DFT results

HSE06 run on cubic KTaO3, initial structure: P4mm finished: energy relative to the Pm-3m structure = 0.02 meV/atom, Poisson's ratio (Hill average) = 0.235, longitudinal speed of sound in a polycrystal = 7.523 km/s, transverse speed of sound in a polycrystal = 4.430 km/s, elastic Debye temperature = 626.8 K; vs lab value: Poisson's ratio = 0.27, Debye temperature = 594 K (cubic perovskite, from elastic constants, low-temperature limit)
PBEsol run on tetragonal LaPtPb2Si (space group I4mm, tetragonal), uniaxial [110] strain of -2.4% finished: theoretical band gap = 0.0 eV
MACE-MPA-0 (machine-learned potential) run on tetragonal TaPd4 (space group I4/m, tetragonal) finished: elastic constant C44 = 102.6 GPa, Poisson's ratio (Hill average) = 0.340, longitudinal speed of sound in a polycrystal = 4.671 km/s, transverse speed of sound in a polycrystal = 2.301 km/s, elastic Debye temperature = 308.0 K
r²SCAN run on tetragonal Cu2CdGeSe4, +2% biaxial strain in (001), no Poisson relaxation finished: mean distance to the nearest neighbour = 2.470 Å, shortest distance from Ge to its first shell of neighbours = 2.432 Å, longest distance from Ge to its first shell of neighbours = 2.432 Å